Computed values

## interstitial O in amorphous InGaZnO4 of low density (5.53 g/cm³), at a site where it rests at charge 0 as a peroxide ion, with O bonded to Zn at 1.96 Å, In at 2.13 Å, and O bonded to In at 2.18 Å, In at 2.24 Å, In at 2.33 Å
DD-PBE0 results
remark: a learned potential made the glass; not checked against measurements, and a related check on crystals missed; a single hole may be bound too weakly; one site in one model; includes a lasting rearrangement of the glass
E_c − ε(0/−): 0.92 eV
acceptor ionization energy (0/−): 2.76 eV

## N on O's site in amorphous Ga-Zn oxide (Ga:Zn = 1:2), at an O site originally bonded to Ga at 1.86 Å, Ga at 1.88 Å, Zn at 1.96 Å
HISS results
remark: a learned potential made the glass; not checked against measurements, and a related check on crystals missed; a single hole may be bound too weakly; one site in one model
donor ionization energy (+/0): 2.18 eV
E_c − ε(0/−): 1.46 eV
ε(+/0) − E_v: 1.48 eV
acceptor ionization energy (0/−): 2.20 eV

## O vacancy in amorphous In2O3 (in cells of 150 atoms), averaged across sites
HISS results
remark: a learned potential made the glass; not checked against measurements; leaves out sites that trap nothing, so probably too deep for the whole film; some of its traps are shallow in r2SCAN, and may ionise in a larger cell
E_c − ε(2+/0): -0.68 eV
energy of the conduction band minimum relative to the (+2/0) transition level, after any downhill hop at each charge: -0.82 eV